At the r²SCAN+rVV10 level, Rb3NaNp2Se6 [C2/m] shows an E_f of -1.6 eV per atom. At the DFT (r2SCAN) level, YAu3Ga2 [C2/m] shows an E_f of -0.6 eV per atom. According to DFT (r2SCAN), K4Cu3O6 [C2/m] has an E_f of -1.2 eV per atom. At the DFT (r2SCAN) level, Ca2AuAs2 [C2/m] shows an E_f of -1.0 eV per atom. At the r²SCAN+rVV10 level, Tl2AgCu2Br6 [C2/m] shows an E_f of -0.6 eV per atom. At the DFT (r2SCAN) level, Ta3InB2 [P63/mmc] shows an E_f of -0.5 eV per atom. At the DFT (r2SCAN) level, Nb4SiC2P [P-6m2] shows an E_f of -0.7 eV per atom. At the r²SCAN+rVV10 level, Sn3GeSe4 [P2/c] shows an E_f of -0.4 eV per atom. At the DFT (r2SCAN) level, YCoAl2 [Cmcm] shows an E_f of -0.5 eV per atom. According to r²SCAN+rVV10, Li2TlGaSe4 [I-4] has an E_f of -0.9 eV per atom. At the DFT (r2SCAN) level, AgPdTi2F11 [C2/m] shows an E_f of -2.9 eV per atom. At the r²SCAN+U level, MoP2O7 [P21] shows an E_f of -2.3 eV per atom. According to DFT (r2SCAN), Na4MgTeO6 [C2] has an E_f of -1.9 eV per atom. At the DFT (r2SCAN) level, HfIr2Al3 [Pmc21] shows an E_f of -0.9 eV per atom. At the DFT (r2SCAN) level, CaLaNpO6 [P-31c] shows an E_f of -3.2 eV per atom. At the DFT (r2SCAN) level, Cu2ZnGaS4 [I-42m] shows an E_f of -0.7 eV per atom.